1. In3Ga5As8 (space group Pm), neutral Ga vacancy (site 5 of 5), 32-atom cell, from the pure elements: DFT (r2SCAN) (remark: doubtful) formation enthalpy 3.49 eV
2. K2Hg2SO3Cl4 (space group P21/m), S_Hg^0 (next to 2 Cl), 24-atom cell: r2SCAN+D3(BJ) computed energy separation between the highest filled and lowest empty states 0.443 eV
3. (11-20) Ti2AgCu3 surface (space group P3m1), 6.7 Å film: DFT (r2SCAN) work function Φ 4.00 eV
4. Mg7Sb (space group P-6m2), Cd_Mg (site 2 of 3), 1 in 42: DFT (r2SCAN) (remark: doubtful) ΔE_sub -0.23 eV
5. (001) NaRhF6 surface (space group Fm-3m), 4.2 Å film: hybrid DFT (HSE06) ionization potential 9.39 eV
6. AuCu8 (space group I4/mmm): DFT (PBEsol) bulk modulus B 170 GPa
7. perovskite LaNiO3 (space group R-3c), Ru_Ni, 12.5% Ru: r2SCAN+rVV10 (remark: doubtful) mean density of states in a window of roughly ±0.4 eV centred on EF 0.137 states/eV per atom
8. NiCu7Zn4 (space group P-1): r2SCAN+rVV10 mean density of states in a window of roughly ±0.4 eV centred on EF 0.324 states/eV per atom